compound & space group & case & theory & remark & result \\
\hline
Ca3GaO & Pm-3m & +0.8% biaxial strain in the (001) plane & HSE06 & doubtful: the k-mesh, or the interpolation on it, may be too coarse & energy relative to the unstrained cell 1.048 meV/atom; mean in-plane stress, positive in tension 0.907 GPa \\
Cd4HgSTe4 & No. 160 & -0.8% (0001) biaxial strain & PBEsol & - & energy relative to the unstrained cell 0.974 meV/atom; mean in-plane stress, positive in tension -0.607 GPa \\
α-GeTe & R3m & +3.6% shear strain between [11-20] and [1-100] & PET-OMAD-S (machine-learned potential) & - & energy relative to the unstrained cell 3.528 meV/atom; shear stress 1.197 GPa \\
cadmium carbodiimide (CdCN2) & No. 166 & [1-100] axis strained uniaxially by -0.75% & r2SCAN & - & energy relative to the unstrained cell 0.251 meV/atom; uniaxial stress, positive in tension -0.644 GPa \\
zinc-blende ZnS & F-43m & -2% biaxial strain in the (110) plane & r2SCAN & - & energy relative to the unstrained cell 7.502 meV/atom; mean in-plane stress, positive in tension -3.025 GPa \\
InGa2AsSb2 & No. 44 & uniaxial [001] strain of +4.5%, laterally clamped & N12 & - & energy relative to the unstrained cell 13.17 meV/atom; uniaxial stress, positive in tension 3.374 GPa \\
HgGeS & No. 156 & +2.4% (0001) biaxial strain & r²SCAN+rVV10 & - & energy relative to the unstrained cell 5.523 meV/atom; mean in-plane stress, positive in tension 1.360 GPa \\
zincblende magnesium selenide & - & +2.4% (001) biaxial strain & LDA & - & energy relative to the unstrained cell 3.421 meV/atom; mean in-plane stress, positive in tension 0.888 GPa \\